Simulation summary

When K2Zn3Se4 (Ibam, orthorhombic) is calculated with r²SCAN, the ionisation energy of a hydrogen-like donor is 31.4 meV, the donor Bohr radius is 21.1 angstrom and the static permittivity εs in the screened Coulomb potential of a point charge is 11.0.
We ran r²SCAN on ScGa7N8 (Cm, monoclinic) and found that its ionisation energy of a hydrogen-like donor is 28.1 meV, its donor Bohr radius is 24.5 angstrom and its static permittivity εs in the screened Coulomb potential of a point charge is 10.4.
We ran r²SCAN on SrCa5O6 (P-3m1, trigonal) and found that its ionisation energy of a hydrogen-like donor is 68.1 meV, its donor Bohr radius is 7.2 angstrom and its static permittivity εs in the screened Coulomb potential of a point charge is 14.6.
When CuPt-ordered GaAlAs2 (R3m, rhombohedral) is calculated with r²SCAN, the ionisation energy of a hydrogen-like donor is 9.2 meV, the donor Bohr radius is 66.5 angstrom and the static permittivity εs in the screened Coulomb potential of a point charge is 11.8.